Computed values

gas-phase reaction Ti(NMe2) → Ti + NMe2
functional: CCSD(T)//PBE0-D3(BJ)
remark: not checked against measurements; a ground state's spin is unsure; the program warned about an electronic state
reaction enthalpy for bond cleavage at 298 K: 269.8 kJ/mol

pristine W(110), H2 adsorbed on a full inhibitor layer of butanal (bound by butanal → C4H7O* + ½ H2; 4.0 per nm²), 1.48 nm² cell
functional: RPBE//r2SCAN+rVV10
remark: r2SCAN+rVV10 missed its lab check on layers' densities and losses
molecular adsorption energy (negative if bound): 0.12 eV

amorphous SiO2 film surface with an areal OH density of 4.1/nm², tetrakis(tert-butoxo)hafnium adsorbed on a full inhibitor layer of trimethoxy(propyl)silane (bound by Si(nPr)(OMe)3 + H* → SiC5H13O2* + CH4O; 2.8 per nm²), 1.45 nm² cell
functional: ωB97M-V//r2SCAN+rVV10
remark: not checked against measurements; one patch of a glass that a learned potential made; the slab has a lower form
molecular adsorption energy (negative if bound): -1.02 eV

Si(CH2NH2)(OH)2-OSiH3 (solvent: water), before any attack on the bond shown by the dash, its lowest tautomer has a proton moved
functional: B3LYP-D4/C-PCM
Si–O distance to the leaving group: 1.664 Å

non-crystalline In-Ga oxide of metal composition In:Ga = 1:1, In atom (neighbours O at 2.12, 2.13, 2.18, 2.19 and 2.29 Å; nearest metal Ga at 3.06 Å; 5.94 Å from the defect) at an O vacancy holding one H (charge 0; as H on metal; the missing O was bonded to 3 In; nearest metals In at 1.9 Å, In at 2.1 Å, Ga at 3.2 Å, In at 3.3 Å and In at 3.5 Å)
functional: LAK on r2SCAN geometries
remark: not checked against measurements; a learned potential made the glass; it may ionize in a larger cell; the isotropic part lacks core polarization; this form is never the stable one in HSE06
Fermi contact term for ¹¹⁵In: 92.0 MHz
principal hyperfine parameter A_ii of ¹¹⁵In (smallest in magnitude): 92.0 MHz
principal hyperfine parameter A_ii of ¹¹⁵In (second largest in magnitude): 92.0 MHz
A_max(¹¹⁵In) (hyperfine principal value of largest magnitude): 93.0 MHz

CH3N(CH2)CH2 on Mo(110)
functional: rev-vdW-DF2
net Bader charge of the adsorbate: -0.76 e
work-function difference between the surface with and without the adsorbate, one adsorbate per 1.12 nm²: -0.90 eV
harmonic ν_max of the adsorbate: 3030 1/cm

oxygen atom transfer between MoO3 and CO to give MoO2 and CO2 in the gas phase
functional: r2SCAN-D4//ωB97X-D3(BJ)
remark: the same calculation in ωB97M-V missed its lab check on activation energies; the saddle lies below the separated products; part of the path wasn't followed, so the barrier may be higher
relative enthalpy ΔH of the singlet TS at 298 K (separated reactants as zero): -71.4 kJ/mol

organosilica glass (SiCOH) with Si:CH3 = 3:1 (model composition Si30C10O55H30), one NH3 molecule, at one cell's bottleneck, in a ring of 13 Si and 13 O atoms, centred 1.11 Å from the nearest atom of the undisturbed glass, closest contact H to H 2.08 Å, at the transition state
functional: r2SCAN+rVV10
remark: the glass is a bond-switching model; a lower path may be missing; the top is approximate, as no saddle converged
q_Bader(molecule): 0.01 e
largest bond distance within the molecule: 1.018 Å
maximum host-atom displacement: 1.82 Å
energy cost of deforming the glass: 0.53 eV

wurtzite Al0.67Sc0.33N:Ge with 18.8% cation-site substitution and 6.25% of cation sites vacant for charge compensation, stress-free, one quasi-random Al20Sc16Ge9N48 cell
functional: DFT (r2SCAN)
c-axis longitudinal speed of sound under open-circuit conditions: 7.83 km s⁻¹

a free-standing (010) film of 6 cation layers cut from polar orthorhombic (Pca21) HfO2, polar axis c, with 1 × (O added as a peroxide) on each face per 26 Å² cell
functional: r2SCAN+rVV10
remark: the same calculation in HSE06 missed its lab check; the k-mesh can miss a band edge
bulk-referenced ionization potential (average of the two surfaces): 7.82 eV

Si(100)-(2×1) with every dimer capped by one OH and one H, the OH groups aligned on one side of the row, O atom (in CO; bonded to C) of reacted CO (inserted into a surface Si-Si bond), coverage 0.85 per nm²
functional: r2SCAN on r2SCAN+rVV10 geometries
remark: other products may be lower; less sure, as electrons probably drifted into a level that the hole pulls down
O Bader charge (core-hole state, incl. hole charge): -0.69 e
increase in the adsorbate's Bader electron population with the core hole (an overestimate of the charge transfer): 0.75

bcc tantalum, Mg–vacancy pair (MgTa–VTa), in the lowest form on its migration path
functional: DFT (r2SCAN)
remark: a rival form or path lies close; the same calculation in PBEsol missed its lab check
relaxation volume: -6.4 Å3

hexagonal barium nickel silicide Ba2NiSi3 (P-62m, No. 189), r2SCAN structure
functional: DFT (r2SCAN)
ρλ along the a axis at constant λ: 75.9 ×10⁻¹⁶ Ω m²
(ρ₀λ)_c, constant mean free path: 13.4 ×10⁻¹⁶ Ω m²
ρ×λ figure of merit (constant mean free path, from the isotropic average of the conductivity tensor): 29.7 ×10⁻¹⁶ Ω m²

3C-silicon carbide, B on the C site (BC), 3C polytype, charge +1, spin 1, about C3v symmetry, nucleus: Si with 4 C at 1.88 to 1.89 Å, 3.64 Å from the atom with the most spin, mean of 3 alike
functional: hybrid DFT (HSE06)
remark: the ground state is unsure
integrated spin magnetization in the atom's Voronoi volume: -0.001 electrons
l = 0 projected spin population in the atom's PAW sphere: -0.001 electrons
p-projected spin magnetization within the atom's PAW sphere: -0.002 electrons
integrated d spin density inside the atomic PAW sphere: 0.002 electrons

corundum (alumina), Y–H defect pair (Y(Al)–H(i)), charge +1, C1 symmetry, local vibrational mode: the highest of 3, mainly a stretch of O-H
functional: HSE06 at r2SCAN's lattice
remark: rough, as the stretch pulls hard on its neighbours
harmonic frequency ω: 3336 1/cm

bare Ru(0001), MoO2Cl2 adsorbed on a full inhibitor layer of butanal (bound by butanal → C4H7O* + ½ H2; 3.8 per nm²), 1.57 nm² cell
functional: transition-state theory on r2SCAN+rVV10
remark: not checked against measurements; with estimated vibrations
base-10 logarithm of the Arrhenius A factor for non-dissociative desorption in s⁻¹ at 400 °C: 17.4

β-zirconium monosilicide, (011) top surface, current in that plane and perpendicular to [100], single crystal with fully diffuse surfaces
functional: r2SCAN + a Boltzmann size-effect model
remark: not checked against measurements; its bulk resistivity comes from a calculation that missed its lab check
resistivity at 295 K for a film thickness of 5 nm: 35.3 μΩ cm
resistivity at 295 K for a film thickness of 10 nm: 25.0 μΩ cm
resistivity at 295 K for a film thickness of 20 nm: 19.3 μΩ cm

the gas-phase ion-pair formation e⁻ + Cr(OH) → Cr⁺ + OH⁻ + e⁻
functional: PBE0-D3(BJ)//ωB97X-D3(BJ)
remark: not checked against measurements
thermodynamic threshold (T = 0 K): 8.96 eV

wurtzite zinc oxide, Pd on the Zn site (PdZn), net spin 3 μB at charge +1 and 2 μB at charge 0
functional: DFT (r2SCAN)
remark: this method missed its lab check
donor level (+1/0) above E_v: 0.51 eV
donor level (+1/0) below E_c: 0.75 eV

Se + Cd system (two neutral atoms in free space), lowest electronic state found
functional: scalar-relativistic r2SCAN
E(HOMO) at a distance of 0.3 Å: -2.09 eV
E(HOMO) at a distance of 0.35 Å: -2.41 eV
E(HOMO) at a distance of 0.4 Å: -2.29 eV
E(HOMO) at a distance of 0.45 Å: -1.96 eV
E(HOMO) at a distance of 0.5 Å: -2.79 eV
E(HOMO) at a distance of 0.6 Å: -2.93 eV

non-crystalline In–Ga–Zn oxide with [In]:[Ga]:[Zn] = 3:1:1, O atom (bonded to 4 In at 2.16 to 2.50 Å), defect-free, quenched sample 4
functional: r2SCAN with semicore states
remark: such values missed their lab check; a learned potential made the glass
¹⁷O NMR quadrupolar coupling parameter C_Q: 2.45 MHz

near-interface O vacancy in SiO2/Si3N4, 0.2 Å into the amorphous Si3N4 from interface 1
functional: hybrid DFT (HSE06)
remark: one site in one model; shallow levels aren't counted; the carrier is trapped on other atoms nearby
preferred charge state for a Fermi level at the valence band top of amorphous Si3N4: 0.00 e
equilibrium defect charge in the n-type limit, E_F = E_C of amorphous Si3N4: -1 e

wurtzite Al0.75Sc0.25N with Zr on 12.5% of the cation sites and compensating vacancies on 4.17% of the cation sites, stress-free, one quasi-random Al28Sc12Zr6N48 cell, uniform polarization reversal through the layered hexagonal structure
functional: DFT (LDA)
remark: not checked against measurements
barrier height for polarization switching: 47.9 meV per formula unit
reaction energy of polarization switching, E_final − E_initial, without dopant rearrangement: 33.7 meV per formula unit
half of the polarisation reversal 2P_s along the c-axis: 84.8 μC cm⁻²

Ti(N(CH3)2) adsorbed on Si/Ti-terminated C54-TiSi2(131) (axes a < b < c)
functional: optB88-vdW//rev-vdW-DF2
remark: the same calculation in rev-vdW-DF2 missed its lab check
formation energy w.r.t. Ti(s) + CH4(g) + NH3(g) + H2(g): 0.21 eV

Me-amd adsorbed on Al/Ni-terminated NiAl(110) precovered with 4.9 CN per nm², 1.64 nm² cell, Me-amd: N,N'-dimethylacetamidinate
functional: r2SCAN+rVV10//rev-vdW-DF2
remark: the same calculation in rev-vdW-DF2 missed its lab check on clean surfaces
ΔE_f (vs. CH4(g), NH3(g), H2(g)): 3.35 eV

the gas-phase reaction Rh(MeCp)(CO)2 → Rh(CO)2 + MeCp
functional: PBE0-D3(BJ)
remark: not checked against measurements
reaction enthalpy for bond cleavage at 298 K: 355.0 kJ/mol
entropy of reaction at 298 K and 1 bar: 209 J/(mol K)

β-Si3N4(0001) with 6.0 OH and 6.0 NH per nm², HfCl4 adsorbed on a full inhibitor layer of bis(dimethylamino)dimethylsilane (bound by SiMe2(NMe2)2 + H* → SiC4H12N* + C2H7N; 2.0 per nm²), less one molecule per cell,, 1.50 nm² cell
functional: transition-state theory on ωB97M-V//r2SCAN+rVV10
remark: not checked against measurements; the slab has a lower form; with estimated vibrations
Arrhenius E_des for intact molecular desorption at 250 °C: 1.74 eV
lg(k_des/s⁻¹), molecular desorption, T = 150 °C: -2.7
lg(k_des/s⁻¹), molecular desorption, T = 250 °C: 1.3
lg(k_des/s⁻¹), molecular desorption, T = 350 °C: 4.0

bare hexagonal La2O3(0001), C atom (in C2H3O2; bonded to 3 H and C) of reacted acetic acid (split into C2H3O2 (on La) and H (on O)), coverage 0.83 per nm²
functional: HSE06 ΔSCF on r2SCAN+rVV10 geometries
remark: its lab check passed, but had no case like this; other products may be lower; a little less sure, as it converged slowly
carbon 1s ionisation energy referred to the adsorbate-free surface's vacuum level after calibration against a single measured line: 290.24 eV

gas-phase dissociative electron attachment e⁻ + ZrCp(NMe2)2 → ZrCp(NMe2)⁻ + NMe2
functional: PBE0-D3(BJ)//ωB97X-D3(BJ)
remark: not checked against measurements; a ground state's spin is unsure
thermodynamic threshold (T = 0 K): 3.32 eV

amorphous Ta2O5 with 4.7 OH per nm², reaction O-H* + MoO2Cl2 → O-MoO2Cl* + HCl at a full inhibitor layer of butylphosphonic acid (bound by BuPO3H2 + OH* → PC4H10O3* + H2O; 4.7 per nm²), less one molecule per cell,, 1.27 nm² cell, gas at 10 Pa
functional: transition-state theory on optB88-vdW//r2SCAN+rVV10
remark: not checked against measurements; one patch of a glass that a learned potential made; the reference layer relaxed to a lower form; the slab has a lower form; with estimated vibrations
Arrhenius activation energy of the reaction from the adsorbed state at 400 °C: 1.98 eV
log10 k_fwd (k_fwd in s⁻¹, adsorbed reactant) at 400 °C: -1.6
log10 of the rate constant of the reverse reaction in s⁻¹ at 400 °C: 7.3
base-10 logarithm of the reactive sticking coefficient, 400 °C: -10.2

gaseous PtO3, name: platinum trioxide
functional: B2GP-PLYP-D3(BJ)//ωB97X-D3(BJ)
remark: not checked against measurements; the double hybrid and the other functionals disagree
vertical ionization energy: 11.94 eV

LuNiSn (Pnma), r2SCAN structure, axes b < a < c
functional: r2SCAN + Boltzmann transport with a constant mean free path
remark: not checked against measurements
orbital magnetoresistance with the field perpendicular to the current (three-axis average, field × mean free path = 100 T nm): 2.3 %
orbital magnetoresistance with the field perpendicular to the current (three-axis average, field × mean free path = 1000 T nm): 45 %
three-axis-averaged longitudinal orbital magnetoresistance at Bλ = 100 T·nm: 1.4 %
three-axis-averaged longitudinal orbital magnetoresistance at Bλ = 1000 T·nm: 25 %